DFT results

L12 InNi3; rSCAN; electronic density of states near the Fermi level (within about 0.2 eV): 0.727 states/eV per atom; average electron speed at the Fermi level: 2.968 10⁵ m/s; spin polarization near the Fermi level: -65.39 %; largest on-site spin moment: 0.327 μ_B